MnMgGe [P4/nmm] | PBEsol | 300 K current-weighted mean free path of conduction electrons: 3.4 nm | abs((j_↑ − j_↓)/(j_↑ + j_↓)): 0.0 %
AlCo₂Gd₂ [Immm] | PBEsol | 300 K current-weighted mean free path of conduction electrons: 3.0 nm | spin polarisation of the current towards the majority spin: -8 %
Al₂Ga₂Mn₃ [C2/m] | PBEsol | 300 K current-weighted mean free path of conduction electrons: 4.1 nm | abs((j_↑ − j_↓)/(j_↑ + j_↓)): 0.0 %
D03 Fe3Co [Fm-3m] | PBEsol | 300 K current-weighted mean free path of conduction electrons: 23 nm | spin polarisation of the current towards the majority spin: 75 %
Mn₂TaB₄ [Immm] | PBEsol | 300 K current-weighted mean free path of conduction electrons: 14 nm | spin polarisation of the current towards the majority spin: 40 %
Cu₇Mn [Fm3̄m] | PBEsol | 300 K current-weighted mean free path of conduction electrons: 15 nm | abs((j_↑ − j_↓)/(j_↑ + j_↓)): 0.0 %
MnCo3Ga4 [P4/mmm] | PBEsol | 300 K current-weighted mean free path of conduction electrons: 22 nm | spin polarisation of the current towards the majority spin: 40 %
Co2Pt3Cu [P4/mmm] | PBEsol | 300 K current-weighted mean free path of conduction electrons: 30 nm | spin polarisation of the current towards the majority spin: 80 %